Calculated properties

We ran r2SCAN with spin–orbit coupling on FrLiZnTe2 (I-4m2) and found that its valence split off energy is 0.92 eV, its valence spin splitting is 0.00 meV, its valence spin splitting coefficient α is 0.06 eV Å, its conduction spin splitting is 1 meV and its conduction spin splitting coefficient α is 0.18 eV Å. When sodium zinc arsenate (NaZnAsO$_{4}$) (P6$_{3}$) is calculated with r2SCAN shifted to the HSE06 gap, the refractive index at 589 nm (across c) is 1.69 and the refractive index at 589 nm (along c) is 1.66. We ran r2SCAN+rVV10 on BaAg$_{6}$Bi$_{2}$ (P4/mmm) and found that its computed band gap with spin-orbit coupling is 0.00 eV. When LaCo$_{4}$Cu (P-6m2) is calculated with DFT (r2SCAN), the reflectance (450 nm) is 53 %, the reflectance (550 nm) is 59 %, the reflectance (633 nm) is 60 % and the reflectance (650 nm) is 61 %. When KLuMnS$_{3}$ (Cmcm) is calculated with DFT (r2SCAN), the formation energy is -1.77 eV/atom. When TlAgMnBr$_{4}$ (P2$_{1}$/m) is calculated with r2SCAN+U+rVV10, the mean Bader basin volume (Tl) is 31.7 Å³, the mean Bader basin volume (Ag) is 21.4 Å³, the mean Bader basin volume (Mn) is 14.1 Å³ and the mean Bader basin volume (Br) is 35.0 Å³. We ran DFT (r2SCAN) on Fe$_{3}$InSn$_{2}$ (P6/mmm) and found that its sizes of spin moments (with spin-orbit coupling, Fe) is 2.53 μB. We ran r2SCAN+rVV10 on SrEu$_{2}$I$_{6}$ (P-31m) and found that its site moments (Eu) is 6.93 μB.